Computed values

At the r2SCAN+U+rVV10 level, CaMnScO4 (space group C2) shows a calculated band gap E$_g$ of 1.42 eV. At the HSE06 level, TlSc$_2$AsSe$_2$ (space group P$\bar{3}$m1) shows a calculated band gap E$_g$ of 0.28 eV. At the r2SCAN+U level, BaMnO(PO4) (space group C2/m) shows a calculated band gap E$_g$ of 2.49 eV. According to r2SCAN, MnPtO$_4$ (space group P2/m) has a calculated band gap E$_g$ of 0.17 eV. According to r2SCAN, LaNiCm$_2$O$_6$ (space group P$\bar{1}$) has a calculated band gap E$_g$ of 0.38 eV. At the HSE06 level, PdIF (space group Pc) shows a calculated band gap E$_g$ of 1.13 eV. According to HSE06, CaSmAlO$_4$ (space group I4mm) (remark: 4f levels left out) has a calculated band gap E$_g$ of 4.86 eV. According to r2SCAN, Ca$_2$OsSi$_2$ (space group Immm) has a calculated band gap E$_g$ of 0.00 eV. According to GW (G0W0@HSE06), Cs$_3$Ag$_3$P$_2$ (space group R$\bar{3}$m) (start: HSE06) has a calculated band gap E$_g$ of 2.53 eV. According to HSEsol, KSc$_2$InS$_4$ (space group P2/m) has a calculated band gap E$_g$ of 1.30 eV. At the PBE level, CsBi$_2$F$_7$ (space group C2/c) shows a calculated band gap E$_g$ of 4.41 eV. At the HSE06 level, NaLaS2 (space group R-3m) shows a calculated band gap E$_g$ of 3.34 eV.